Calculated properties

| formula | symmetry | case | theory | remark | result |
|---|---|---|---|---|---|
| cubic Ta | No. 229 | substitutional gallium atom | r²SCAN | not checked against measurements | Ga defect formation energy (reference: elemental bulk Ga) -0.39 eV |
| gaseous NFBr | - | name: bromofluoronitrogen | G0W0@ωB97X-D3(BJ)//ωB97X-D3(BJ) | not checked against measurements | binding energy of occupied level 1 counted down from the HOMO, degenerate levels counted once 10.8 eV; binding energy of occupied level 2 counted down from the HOMO, degenerate levels counted once 11.7 eV; binding energy of occupied level 3 counted down from the HOMO, degenerate levels counted once 11.9 eV; binding energy of occupied level 4 counted down from the HOMO, degenerate levels counted once 12.2 eV; binding energy of occupied level 5 counted down from the HOMO, degenerate levels counted once 12.6 eV; binding energy of occupied level 6 counted down from the HOMO, degenerate levels counted once 13.0 eV |
| Co(0001) (clean surface) | - | O atom (bonded to H and S) of intact adsorbed MeSO3H, adsorption density 1.19 nm⁻² | r²SCAN+rVV10 | at best metastable, as a reacted form is lower | interatomic distance between bonded O and H atoms 1.00 angstrom; interatomic distance between bonded O and S atoms 1.57 angstrom; Δz above the uppermost heavy atom of the adsorbate-free surface 3.1 angstrom |
| unsupported monoclinic θ-Al₂O₃(001) film (C2/m, 6 cation layers) | - | ε∥ = -2% (biaxial), both faces clean, (hkl) in the 11.8 × 2.9 × 5.6 Å setting | HSE06 on r²SCAN+rVV10 geometries | not checked against measurements; the k-mesh can miss a band edge | average bulk-based EA of the two surfaces 4.35 eV |
| Ir(111) (clean surface) | - | surface Ir atom (bonded to 9 Ir, and to W of the adsorbate; level with the adsorbate-free surface's top heavy atom) beside intact adsorbed WOCl4, adsorption density 0.98 nm⁻² | r²SCAN ΔSCF on r²SCAN+rVV10 geometries | its lab check passed, but had no case like this; partly dissociated, with a bond stretched by over 18%; at best metastable, as a reacted form is lower | Ir 4f7/2 core-level binding energy (CLBE, Fermi-level reference, aligned to one measured peak) 60.55 eV; Ir 4f7/2 relative binding energy (substrate line set to zero) -0.26 eV; initial-state component of the Ir 4f7/2 binding energy shift with respect to the substrate line -0.43 eV; final-state (screening) contribution to the Ir 4f7/2 binding energy shift from the substrate line 0.17 eV |
| Ga-substituted polar orthorhombic Hf₀.₂₅Zr₀.₇₅O₂ with Ga on 12.5% of cation sites and 3.12% of the O sites vacant to compensate it | - | fully relaxed, one Zr₂₁Hf₇Ga₄O₆₂ SQS, lowest unconstrained polarization switching pathway found for 32 f.u. | r²SCAN+rVV10 | not checked against measurements; the polar phase is strongly distorted | polarization switching barrier 68.3 meV per formula unit |
| bare Ge(100) in the p(2×2) buckled-dimer reconstruction | - | C atom (in C5H5; bonded to H and 2 C; C-C 1.36 to 1.45 Å; one of 2 alike) of the adsorbed product of the step MgCp2 → Mg(C5H5)* + C5H5*, adsorption density 0.78 nm⁻² | HSE06 ΔSCF on r²SCAN+rVV10 geometries | not checked against measurements; the product may have lower forms | carbon 1s core-electron binding energy shift (ΔCEBE) relative to the C site bonded to H, 2 C and Mg in a free magnesocene molecule -1.09 eV |
| SiH₂I₂ adsorbed on the O-precovered (12.9 nm⁻²), Si-terminated (112) surface of tetragonal WSi₂ | - | simulation cell of 1.24 nm² in the surface plane | rev-vdW-DF2 | this method missed its lab check on clean surfaces; the surface itself rearranges; it may split as it lands; may include a further rebuilding of the surface | adsorption energy (negative values indicate binding) -0.80 eV |
| a-GaZnO (Ga:Zn = 1:1) | - | O atom (bonded to 2 Ga and 2 Zn; 3.47 Å from the defect) at interstitial H (charge -1; as H on metal; nearest metals Zn at 1.7 Å, Zn at 1.7 Å, Ga at 3.1 Å, Ga at 3.2 Å and Ga at 3.4 Å) | r²SCAN | not checked against measurements; a learned potential made the glass; usually not the lowest form at this charge; without the cell's charged background, about 0.2 eV higher per unit of positive charge; with the core hole its sign may differ | initial-state chemical shift of the O 1s binding energy from its mean in the defect-free film -0.37 eV; initial-state O 1s core-level binding energy shift relative to the same atom in the defect-free structure -0.20 eV |
| a-InZnO (In:Zn = 5:1) | - | O atom (neighbours Zn at 1.95 Å (which has 3 O), In at 2.08 Å (5 O), In at 2.11 Å (6 O), In at 2.34 Å (6 O); 2.98 Å from the defect) at interstitial H (charge -1; as H on metal; nearest metals Zn at 1.7 Å, In at 2.2 Å, In at 2.4 Å, Zn at 3.1 Å and In at 3.1 Å) | r²SCAN | such values missed their lab check; a learned potential made the glass; usually not the lowest form at this charge; includes a lasting rearrangement of the glass | ¹⁷O quadrupolar coupling constant C_Q 1.67 MHz; electric field gradient asymmetry parameter 0.75 |
| reaction SiH3N(CH3)2* → N(CH3)2* + SiH3* on Si-terminated IrSi(011) (axes b < a < c) precovered with 19.1 Ir per nm² | - | simulation cell of 1.57 nm² in the surface plane | optB88-vdW//rev-vdW-DF2 | the same calculation in rev-vdW-DF2 missed its lab check on clean surfaces' barriers; only an estimate, as no saddle converged; a reactant or product has no intact minimum; further bonds break past the saddle | transition-state level on the energy profile, with the gas-phase reactant as zero -1.38 eV |
| H-decorated O vacancy near the Al₂O₃ interface on the In-terminated InAs(001) surface | - | 0.4 Å into the amorphous Al2O3 from interface 1, the upper cation-terminated (001) face of InAs against Al2O3 | HSE06 | one site in one model | net magnetic moment (spin only) in charge state -1 0.00 Bohr magnetons; H–Al bond length, the shortest bond of the H atom, in charge state -1 1.608 angstrom; q_IAO(H), charge state -1 -0.26 e |
| amorphous mixed oxide of indium, gallium and zinc in the atomic proportions 3:1:2 | - | O atom (bonded to 1 In, 1 Ga and 2 Zn; 3.01 Å from the defect) at an O vacancy with one H 4.0 Å away (charge -1; as H on metal; the missing O was bonded to 2 In and 2 Zn; the metals nearest to the vacant site are In at 1.3 Å, In at 1.7 Å, In at 2.8 Å, Zn at 3.8 Å and Ga at 3.8 Å) | r²SCAN | not checked against measurements; a learned potential made the glass; metals trap two of the electrons, and in HSE06 such forms are almost never as stable as charge +1; without the cell's charged background, about 0.2 eV higher per unit of positive charge; with the core hole its sign may differ | initial-state chemical shift of the O 1s binding energy from its mean in the defect-free film 0.93 eV; initial-state O 1s core-level binding energy shift relative to the same atom in the defect-free structure 0.42 eV |
| the reaction SiCl4* → SiCl3* + Cl* on Co/Si-terminated CoSi(100) precovered with 3.4 CH2CHCH2 per nm² | - | 1.17 nm² cell | harmonic transition-state theory on rev-vdW-DF2 | this method missed its lab check on clean surfaces' barriers; the layer rearranges into a higher form than its reference, and a lower one may exist; may be too fast, as any rise to the separated fragments isn't counted | log10 kf(200 °C) in s⁻¹ 3.0; log10 kf(300 °C) in s⁻¹ 4.7; log10 kf(400 °C) in s⁻¹ 5.9; log10(sr) at 300 °C, with sr the reactive sticking coefficient without blocking by the layer -8.2 |
| trigonal Ta₂C | No. 164 | dissolved Os, rich limits from the elemental reference phases or the onset of spontaneous vacancy formation, neglecting secondary compound phases | RPBE on r²SCAN geometries | the same calculation in r2SCAN missed its lab check | Ta-rich equilibrium activation enthalpy of diffusion via V_Ta, with its most stable site as the zero of energy 7.87 eV; equilibrium Ea for Ta-vacancy-assisted diffusion from the ground-state site, C-rich 6.88 eV |
| a free-standing (-111) film of 6 cation layers cut from monoclinic (P21/c) Hf0.5Zr0.5O2 | - | Hf and Zr in alternate planes, bare, doped with 1 Si for Hf per 44 Å² cell, dopants in the middle layers | r²SCAN+rVV10 | not checked against measurements | mean Δ bond vector, doped vs undoped, cation layer 1 from the surface, symmetrized over both faces 0.07 angstrom; mean Δ bond vector, doped vs undoped, cation layer 2 from the surface, symmetrized over both faces 0.12 angstrom; mean Δ bond vector, doped vs undoped, cation layer 3 from the surface, symmetrized over both faces 0.28 angstrom |
| parallel bilayer of boron phosphide sliding from Ab Bc to Ab Ca stacking | - | registry given bottom first, anions in caps | optB86b-vdW | the same calculation in r2SCAN+rVV10 missed its lab check | shear DW width (FK model) 4.88 nm |
| GaN | - | defect pair of substitutional boron on the gallium site and a nitrogen vacancy, charge +3, Cs symmetry, local vibrational mode: the 7th highest of 9, in a phonon gap | r²SCAN | - | fraction of the mode's kinetic energy on an N atom 1.52 Å from the defect's B (larger fraction of 2 such atoms) 0.28; fractional contribution to the mode's kinetic energy from the smaller contributor of 2 nitrogen atoms 1.52 Å from the defect's boron 0.24; kinetic energy distribution (KED) fraction for the B atom in the defect 0.17; normalized kinetic energy distribution (KED) weight in the mode for a neighboring N atom 1.53 Å away from the defect's B 0.12 |
| Re | P63/mmc | Nb migration by the vacancy mechanism, on Re's site, paired with a vacancy of Re | optB86b-vdW on r²SCAN geometries | not checked against measurements | in-plane migration barrier, (001) plane 1.70 eV; Em (3D), upper bound 1.87 eV; energy of the highest solute–vacancy exchange transition state above the lowest-energy solute–vacancy pair 0.36 eV; solute–vacancy binding energy (positive = attractive) 0.31 eV |
| W | No. 229 | ordered alloy with Pd on 1 of 16 W sites, W₁₅Pd (Pm-3m), neutral cell, [100] uniaxial tension with lateral and shear stresses relaxed | r²SCAN | - | ε_trans along [010] at ε_axial = +15% -4.9 %; ε_trans along [010] at ε_axial = +17.5% -5.9 % |
| vacuum-separated HfO₂ (111) slab containing 6 cation layers and constructed from the monoclinic structure (space group P21/c) | - | bare, 1 Si_Hf per 49 Å² cell, dopants in the middle layers | r²SCAN on r²SCAN+rVV10 geometries | not checked against measurements | ΔE_sol (reactant α-cristobalite, product m-HfO₂) 2.308 eV per Si; doping-induced change in vacuum-level offset (absolute value) 0.29 eV |
| CH₃OH* dissociation to CH₂OH* and H* on Rh(211) with 1.7 preadsorbed methylcyclopentadienyl groups per nm² | - | simulation cell of 1.78 nm² in the surface plane | harmonic transition-state theory on optB88-vdW//rev-vdW-DF2 | the same calculation in rev-vdW-DF2 missed its lab check on clean surfaces' barriers; the layer has a lower arrangement that the search missed | log10 kf(200 °C) in s⁻¹ 6.2; log10 kf(300 °C) in s⁻¹ 7.2; log10 kf(400 °C) in s⁻¹ 7.9; log10 of the reverse rate coefficient in s⁻¹ per surface site at 300 °C, for unit coverages of the reacting species 4.6 |
| Pt_ad on free-standing ML GaS | - | - | dielectric-dependent range-separated hybrid r²SCAN | an unsure charge correction; such values missed their lab check | transition level ε(-/2-) measured from the VBM 3.94 eV; transition level ε(-/2-) measured down from the CBM 0.35 eV; (-1/-2) charge transition level relative to the vacuum level -3.39 eV |
| alpha-MoTe₂ | - | interstitial silver atom | DD-RSH-CAM | a lower state may be missing; this method missed its lab check | highest stable charge state 1 e; lower limit of the stable charge states 0.00 e |